Calculated properties

According to HISS, monoclinic Zr₂TaSe₄Te₂ (C2/m, monoclinic) (remark: doubtful) has a D(E) averaged from about 0.2 eV below to about 0.2 eV above EF of 0.233 states/eV per atom.
According to r2SCAN, Ru5Ge (P-3m1) has a D(E) averaged from about 0.2 eV below to about 0.2 eV above EF of 1.117 states/eV per atom.